Computed values

We ran r2SCAN meta-GGA on FeRhIr (P4/mmm) and found that its net spin moment is 0.00 μ_B/atom.
We ran r²SCAN+U on Li2Mn2O5 (P-1) (remark: the magnetic order is undecided) and found that its maximum atomic magnetic moment μ_max is 2.70 μ_B, its μ_0M is 0.85 T and its energy of the lowest non-ferromagnetic order relative to the ferromagnetic state is 0.0 meV per magnetic atom.